First-principles data

Formula	Symmetry	System	Theory	Remark	Result
gas-phase reaction Sc(Me-amd)Cp2 → Sc(CH3NC(CH3)NCH2)Cp2 + H	-	Me-amd: N,N'-dimethylacetamidinate	ωB97M(2)//PBE0-D3(BJ)	not checked against measurements	ΔH_298K of reaction 360.7 kJ mol⁻¹
GaN:Be (P63mc, [Be] = 2.7×10²¹ cm⁻³, 6.25% of Ga sites)	-	periodic dopants in the neutral charge state, lattice vectors of the r2SCAN-relaxed undoped host, spin-orbit effects omitted	r2SCAN	not checked against measurements	impurity scattering potential for holes (rms matrix element times cell volume) at q = 0.61 Å⁻¹ and 0.17 eV from the valence band edge 20 eV Å³
(NH2 + H)/AlN(10-10) at full coverage (one NH2 atop each surface Al, one H atop each surface N)	-	band of the wag of NH2 bonded to Al (mixed with the torsion of NH2 bonded to Al; 5 modes per cell) at the reacting site before the step N-H* + MoO2Cl2 → N-MoO2Cl* + HCl, 0.9 nm² surface cell	r2SCAN+rVV10	less sure, as it couples to atoms that were held	intensity-weighted average harmonic wavenumber 629 cm-1; vibrational wavenumber in the harmonic approximation with hydrogen exchanged for deuterium 476 cm-1
gas-phase reaction Ru(cyclo[CHCHCHCHN])(EtCp) + C6H5OH → Ru(OC6H5)(EtCp) + cyclo[CHCHCHCHNH]	-	second reactant: a molecular model of a phenolic hydroxyl; surface modeled: an oxidised carbon mask, or a resist	ωB97X-D3(BJ)	the new group bends back onto the metal, which a surface may not allow	entropy change of the reaction at 298 K and 1 bar 0.4 J/(mol K); change in zero-point energy on reaction -3.1 kJ mol⁻¹
gaseous IrCl(CO)	-	name: carbonylchloroiridium	binary-encounter-Bethe (BEB) theory on Hartree-Fock orbitals with an ωB97M-V threshold	not checked against measurements; Hartree-Fock's electronic state may differ from DFT's	electron-impact total ionization cross section (TICS) at 10 eV 0.0305 Å²; electron-impact total ionization cross section (TICS) at 12 eV 0.441 Å²; electron-impact total ionization cross section (TICS) at 15 eV 1.74 Å²; electron-impact total ionization cross section (TICS) at 20 eV 4.10 Å²; electron-impact total ionization cross section (TICS) at 30 eV 7.54 Å²; electron-impact total ionization cross section (TICS) at 50 eV 10.4 Å²
Ti(OMe)4 adsorbed on bare Co(0001)	-	molecular adsorbate, areal density 0.68 nm⁻²	r2SCAN+rVV10	-	E_def(surface) 0.55 eV; adsorbate deformation energy 2.39 eV; ΔE_int of the deformed adsorbate and slab -5.03 eV; nonlocal vdW term of the adsorption energy -0.91 eV
surface reaction between AlH3Cl* and WO2Cl* giving WHO2Cl* and AlH2Cl* on tungsten (110)	-	-	r2SCAN+rVV10//rev-vdW-DF2	the same calculation in rev-vdW-DF2 missed its lab check	activation energy Ea (reference: reactants adsorbed separately) 0.60 eV
Ni3Si (trinickel silicide)	#221	cell and coordinates from the r²SCAN meta-GGA	HSE06	-	ρλ at constant λ 32.6 ×10⁻¹⁶ Ω m²
gas-phase dissociative ionization e⁻ + Ir(hfac)(CO) → Ir(hfac) + CO⁺ + 2 e⁻	-	hfac: hexafluoroacetylacetonato	ωB97M-V//ωB97X-D3(BJ)	not checked against measurements	0 K thermochemical limit for the reaction 17.02 eV
Mo(HCl)(NH2)Cl3 adsorbate on the mixed molybdenum/nitrogen termination of beta-Mo2N(001)	-	-	optB88-vdW//rev-vdW-DF2	the same calculation in rev-vdW-DF2 missed its lab check	E_form using solid Mo and HCl, NH3 and H2 gases as references -6.62 eV
a-TiO2 with a surface OH coverage of 4.1 per nm²	-	reaction C3H9Si* + H2 → C3H10Si + H* at a full inhibitor layer of (dimethylamino)trimethylsilane (bound by SiMe3(NMe2) + H* → SiC3H9* + C2H7N; 3.4 per nm²), surface cell area 1.46 nm²	optB88-vdW//r2SCAN+rVV10	r2SCAN+rVV10 missed its lab check on layers' densities and losses; one patch of a glass that a learned potential made	ΔE‡ (from the adsorbed state) 2.18 eV; TS energy relative to separated reactants 2.04 eV; reaction energy from the separated reactants to the adsorbed products 0.78 eV; overall energy change of reaction from isolated reactants to isolated products 1.29 eV; desorption energy of the gaseous by-product 0.51 eV
diamond cubic silicon	#227	substitutional molybdenum (MoSi), charge -1, spin 1/2, about D2d symmetry, nucleus: Si with 4 Si at 2.35 to 2.36 Å, 7.71 Å from the atom with the most spin, mean of 4 alike	HSE06	-	Voronoi atomic spin population ρ 0.001 electrons
amorphous multicomponent oxide with In, Ga and Zn cations in a mole ratio of 1:3:6	-	O atom (neighbours Zn at 1.88 Å (which has 4 O), Zn at 1.91 Å (4 O), In at 2.13 Å (5 O); 2.81 Å from the defect) at an O vacancy (charge +1; the missing O was bonded to 1 Ga and 3 Zn; nearest metals Zn at 1.8 Å, Zn at 2.1 Å, Zn at 2.3 Å, Ga at 2.7 Å and Zn at 2.9 Å)	LAK on r2SCAN geometries	a learned potential made the glass; this form is never the stable one in HSE06	site-projected s spin magnetisation (PAW sphere) 0.006 electrons; l = 1 projected spin population in the atom's PAW augmentation sphere 0.051 electrons
cubic In2O3 (Ia-3) doped with 1.9×10²¹ cm⁻³ F (4.17% of the O sites)	-	periodic dopants in the neutral charge state, lattice vectors of the r2SCAN-relaxed undoped host, spin-orbit effects omitted	TASK on r2SCAN geometries	the same calculation in HSE06 missed its lab check	calculated Eg(doped) − Eg(undoped), taken between host-like band edges -0.133 eV
α-quartz SiO2	P3221	vacancy of Si, net spin 1 μB at charge -1 and 0 μB at charge -2, in a metastable form at charge -2	r2SCAN	one charge is never the lowest (negative U); such barriers missed their lab check, and real ones can be far lower	classical electron-capture energy barrier from the crossing of the configuration-coordinate curves, initial charge -1 0.83 eV; Marcus barrier for electron capture in charge state -1 0.88 eV; Marcus-theory energy barrier to hole capture, initial charge -2 1.17 eV
gaseous AlH(NEt2)	-	name: (diethylamido)hydridoaluminium	ωB97M-V//ωB97X-D3(BJ)	-	energy of the relaxed cation relative to the cation at the neutral geometry -1.22 eV; ΔE_relax (anion, neutral geometry → anion geometry) -0.47 eV